First-principles data

1. rhombohedral Cu4InP10 in R3m, no. 160: DFT (r2SCAN) volume 18.1 Å^3/atom
2. orthorhombic Gd2NpN4 in Pbam, no. 55: DFT (r2SCAN) maximum local spin magnetic moment μ_spin within a sphere 6.88 μB, stabilization energy of the best altermagnetic state over the best competing magnetic state -2.7 meV per magnetic atom